Computed values

[r2SCAN+rVV10] zinc-blende InP [F-43m], Ba on In's site: number of unpaired electrons in the +1 charge state = 0.0, number of unpaired electrons in the 0 charge state = 1, number of unpaired electrons in the -1 charge state = 0.0, μ_Ba in the PAW sphere at defect charge state q = 0 = 0.04 Bohr magnetons
[transition-state theory on HSE06-D3(BJ)//r2SCAN+rVV10] amorphous Al₂O₃ with 7.2 OH/nm², reaction O-[C4H12NSi]* + MoF6 → O-MoF5* + [C4H12NSi]F at a full inhibitor layer of bis(dimethylamino)dimethylsilane (bound by SiMe2(NMe2)2 + H* → SiC4H12N* + C2H7N; 1.8 per nm²), less one molecule per cell,, 1.11 nm² cell, gas at 10 Pa (remark: not checked against measurements; from a constrained structure, not a true saddle; one patch of a glass that a learned potential made; other bonds change too; the slab has a lower form; with estimated vibrations): log10(net TOF / s⁻¹) at 250 °C, without competing reactions = -1.7, log10(net TOF / s⁻¹) at 400 °C, without competing reactions = -1.5, log10(net TOF / s⁻¹) at 550 °C, without competing reactions = -1.4
[r2SCAN] LiTaO₃ [R3c], LiNbO3-type structure, in hydrostatic tension: Li-O bond length (most elongated bond) at an average linear strain of 5.4% = 2.499 angstrom, Li-O bond length (most elongated bond) at an average linear strain of 6% = 2.587 angstrom, Li-O bond length (most elongated bond) at an average linear strain of 8% = 2.962 angstrom
[detailed balance with unit sticking on r2SCAN+rVV10//rev-vdW-DF2] AlBrCl₂ adsorbed on an aluminum-terminated γ-TiAl(110) slab (remark: the same calculation in rev-vdW-DF2 missed its lab check on binding energies; the slab's lower magnetic state isn't used): log10 of the desorption rate constant in s⁻¹ at 200 °C = -5.2, log10 of the desorption rate constant in s⁻¹ at 300 °C = -1.3, log10 of the desorption rate constant in s⁻¹ at 400 °C = 1.3
[r2SCAN with HSE06 band edges] wurtzite InN [P6₃mc], W on the In site (W_In) (remark: a further charge may be stable; this method missed its lab check): q_max (stable charge states) = 3 e, q_min (lowest stable charge state) = 0.00 e
[B2GP-PLYP-D3(BJ)//ωB97X-D3(BJ)] gas-phase dissociative electron attachment e⁻ + 1-C4F8 → CF2CFCF2⁻ + CF3, parent molecule: octafluoro-1-butene (remark: not checked against measurements): thermodynamic threshold energy at 0 K = 2.22 eV
[harmonic transition-state theory on optB88-vdW//rev-vdW-DF2] *CCHCH(O)CH₂CC + *O → *CCCH₂CH(O)CC + *OH on W(110) (remark: the same calculation in rev-vdW-DF2 missed its lab check on barriers): lg(k_f/s⁻¹) at 200 °C, site-normalised, unit coverages = -6.8, lg(k_f/s⁻¹) at 300 °C, site-normalised, unit coverages = -3.2, lg(k_f/s⁻¹) at 400 °C, site-normalised, unit coverages = -0.7, base-10 logarithm of the per-site reverse rate constant in s⁻¹ at 300 °C and unit coverages = 6.7
[ωB97M-V/SMD//B3LYP-D4] first transition state in the aqueous cleavage of the Si-O bond of Si(NH2)(OH)2-OSiH3 (a cluster model of silicon oxynitride) by water, 3 further explicit waters, in pure water, associative path; at this point: Si-O forms and 2 H transfers: Si-O WBO (bond to leaving group) = 0.67, net atomic charge of the silicon centre from intrinsic atomic orbitals = 1.85 e, q_IAO(leaving O) = -1.03 e, Wiberg bond index (WBI) for the incipient Si–O bond = 0.39